Computed values

At the r2SCAN level, NbO₂F [Imma] shows a r2SCAN high-frequency relative permittivity of 4.60.
According to r2SCAN, BeO [Fm-3m] has a r2SCAN high-frequency relative permittivity of 3.46. In the lab, BeO (wurtzite, P63mc) shows an electronic permittivity of 2.95.
At the r2SCAN level, TaRhO₄ [I4₁md] shows a r2SCAN high-frequency relative permittivity of 7.59.
At the r2SCAN level, Ca₃N₂ [C2/m] shows a r2SCAN high-frequency relative permittivity of 5.62.
At the r2SCAN level, A-type Y₂O₃ shows a r2SCAN high-frequency relative permittivity of 4.11. In the lab, Y2O3 (Ia-3) shows an electronic permittivity of 3.64.
At the r2SCAN level, AlInSb₂ [P-4m2] shows a r2SCAN high-frequency relative permittivity of 11.98.
According to r2SCAN, SrLiP [P-6m2] has a r2SCAN high-frequency relative permittivity of 7.06.
At the r2SCAN level, Ti₂Sc₂O₇ [C2/m] shows a r2SCAN high-frequency relative permittivity of 4.28.
At the r2SCAN level, ZnAl2Se4 [Fd-3m] shows a r2SCAN high-frequency relative permittivity of 7.05.
According to r2SCAN, post-aragonite SrCO₃ has a r2SCAN high-frequency relative permittivity of 2.94.
According to r2SCAN, w-BN [P63mc] has a r2SCAN high-frequency relative permittivity of 4.44. In experiments on BN (cubic), the electronic permittivity is 4.5 (polycrystal, 298 K, hot-pressed compact of crystallites, infrared reflectivity oscillator analysis).